DFT results

When cubic InP(110) with a cubic perovskite RbGeI₃(110) overlayer is calculated with r²SCAN+rVV10, the work of separation W_sep is 0.297 J m-2, the shortest interfacial contact distance is 3.08 Å and the interfacial dipole energy is -0.621 eV.
We ran r²SCAN+rVV10 on TiO₂(112) (I4₁/amd) with a monoclinic La₂Si₂O₇(011) overlayer, coincidence cell 2 and found that its work of separation W_sep is 0.775 J m-2, its shortest interfacial contact distance is 1.94 Å and its interfacial dipole energy is -2.88 eV.
We ran r²SCAN+rVV10 on trigonal MgAl₂C₂(0001) with a rhombohedral Ni₃S₂(10-11) overlayer (remark: this method failed a lab check: work of separation) and found that its work of separation W_sep is 1.25 J m-2.
We ran r²SCAN+rVV10 on Pm-3m Rb3AuO(110) on P21/c Ba2TiO4(10-1) and found that its work of separation W_sep is 0.714 J m-2, its shortest interfacial contact distance is 2.37 Å and its interfacial dipole energy is -2.42 eV.
When layered perovskite Ca₃Ti₂O₇(100) with an orthorhombic CoAsS(010) overlayer is calculated with r²SCAN+rVV10, the work of separation W_sep is 0.694 J m-2, the shortest interfacial contact distance is 2.82 Å and the interfacial dipole energy is 0.926 eV.
When tetragonal MgF₂(101) with a hexagonal MoS₂(0001) overlayer is calculated with r²SCAN+rVV10, the work of separation W_sep is 0.290 J m-2, the shortest interfacial contact distance is 2.98 Å and the interfacial dipole energy is -0.0647 eV.
When pyrochlore-type La₂Zr₂O₇(110) with a chalcopyrite AgGaTe₂(110) overlayer is calculated with r²SCAN+rVV10, the work of separation W_sep is 0.455 J m-2, the shortest interfacial contact distance is 1.85 Å and the interfacial dipole energy is 1.18 eV.
We ran r²SCAN+rVV10 on tetragonal Ba₂Nb₅O₉(001) with a TiSi₂(010) (Fddd) overlayer and found that its work of separation W_sep is 1.36 J m-2, its shortest interfacial contact distance is 2.08 Å and its Φ(TiSi₂) − Φ(Ba₂Nb₅O₉) is 1.43 eV.
We ran r²SCAN+rVV10 on HfO₂(010) (Pbca) with an orthorhombic AlGaN₂(100) [wurtzite (11-20)] overlayer and found that its work of separation W_sep is 4.85 J m-2, its shortest interfacial contact distance is 1.76 Å and its interfacial dipole energy is -0.802 eV.
We ran r²SCAN+rVV10 on cubic Xe(111) with a tetragonal TaO₂(101) overlayer (remark: this method failed a lab check: work of separation) and found that its work of separation W_sep is 0.241 J m-2.
We ran r²SCAN+rVV10 on 1T-PtTe₂(0001) with a rutile-type IrO₂(101) overlayer and found that its work of separation W_sep is 0.900 J m-2, its shortest interfacial contact distance is 2.28 Å and its Φ(IrO₂) − Φ(PtTe₂) is 0.841 eV.
We ran r²SCAN+rVV10 on Fe(110) on Ta2C(01−12) (anti-CdI2 structure) and found that its work of separation W_sep is 3.25 J m-2, its work of adhesion (capped at twice the metal surface energy) is 3.25 J m-2, its contact angle θ is 81.6 deg and its equilibrium interfacial distance d_0 is 1.73 Å.
When Pa-3 PdSb2(100) on P21/m TaS3(10-2) is calculated with r²SCAN+rVV10, the work of separation W_sep is 0.313 J m-2, the shortest interfacial contact distance is 2.78 Å and the Φ(PdSb₂) − Φ(TaS₃) is -0.0436 eV.
When rhombohedral La₂GeI₂(0001) with a hexagonal Zr₅Ge₃(0001) overlayer is calculated with r²SCAN+rVV10 (remark: this method failed a lab check: work of separation), the work of separation W_sep is 1.10 J m-2.
We ran r²SCAN+rVV10 on P6222 NbSi2(10-11) on I41/a SrZnF4(112) (remark: this method failed a lab check: work of separation) and found that its work of separation W_sep is 0.912 J m-2.
When cuprite Cu₂O(111) with a 1:2 ordered perovskite Ba₃MgNb₂O₉(0001) overlayer is calculated with r²SCAN+rVV10, the work of separation W_sep is 1.35 J m-2, the shortest interfacial contact distance is 1.86 Å and the interfacial dipole energy is -2.23 eV.
When cubic Rb₂SnCl₆(111) with a trigonal ZrS₂(0001) overlayer is calculated with r²SCAN+rVV10, the work of separation W_sep is 0.266 J m-2, the shortest interfacial contact distance is 3.62 Å and the interfacial dipole energy is 0.123 eV.
We ran r²SCAN+rVV10 on hexagonal MoSe₂(0001) with a trigonal Er₂O₂Se(0001) overlayer and found that its work of separation W_sep is 0.381 J m-2, its shortest interfacial contact distance is 3.09 Å and its interfacial dipole energy is 0.0495 eV.
We ran r²SCAN+rVV10 on tetragonal Ti₅Si₄(001) with a tetragonal SrNb₄O₆(001) overlayer and found that its work of separation W_sep is 1.90 J m-2, its shortest interfacial contact distance is 1.90 Å and its Φ(SrNb₄O₆) − Φ(Ti₅Si₄) is -0.524 eV.
When tetragonal Sr₄P₂O(001) with a fcc Cu(100) overlayer is calculated with r²SCAN+rVV10 (remark: this method failed a lab check: work of separation), the work of separation W_sep is 1.38 J m-2.
We ran r²SCAN+rVV10 on hexagonal Ru(0001) with a trigonal Sb₂Te(0001) overlayer and found that its work of separation W_sep is 2.11 J m-2, its shortest interfacial contact distance is 2.57 Å and its Φ(Sb₂Te) − Φ(Ru) is -1.15 eV.
We ran r²SCAN+rVV10 on B1 LiH(100) with a tetragonal TiSb₂(110) overlayer (remark: this method failed a lab check: work of separation) and found that its work of separation W_sep is 0.268 J m-2.
We ran r²SCAN+rVV10 on P63/mmc Cd(0001) on I4/mcm Nb5Ge3(110) and found that its work of separation W_sep is 2.18 J m-2, its shortest interfacial contact distance is 2.84 Å and its Φ(Cd) − Φ(Nb₅Ge₃) is -0.0148 eV.
When hexagonal Hf(10-11) with a C49 ZrSi₂(001) overlayer is calculated with r²SCAN+rVV10, the work of separation W_sep is 3.87 J m-2, the shortest interfacial contact distance is 2.64 Å and the Φ(ZrSi₂) − Φ(Hf) is 0.398 eV.